DFT results

| Formula | Space group | Functional | Result |
|---|---|---|---|
| Zr7Bi2 | P-62m | r²SCAN | enthalpy of formation -0.22 eV atom⁻¹ |
| Sc3Al3C | Fd-3m | r²SCAN | occupation n_3d per Sc atom 1.8; occupied Sc 3d band centre relative to EF -2.05 eV; occupation n_3p per Al atom 2.4; occupation n_2p per C atom 3.5; occupied C 2p band centre relative to EF -2.50 eV |
| CaLaAu3 | Cmcm | r²SCAN | plasma frequency ωp 3.76 eV; rms electron group velocity at EF 4.52 ×10⁵ m/s; ρ0λ product 17.3 ×10⁻¹⁶ Ω m²; minimum plasma frequency 3.58 eV; ωp,max 4.07 eV; electrical resistivity times electron mean free path (ρ·λ) for transport along the best axis 14.3 ×10⁻¹⁶ Ω m² |
| SrPdIn3 | I4mm | r²SCAN | ε2^inter(0.5 eV) 33; ε2^inter(0.75 eV) 32; ε2^inter(1 eV) 30; ε2^inter(1.25 eV) 29; ε2^inter(1.5 eV) 26; ε2^inter(2 eV) 9.9 |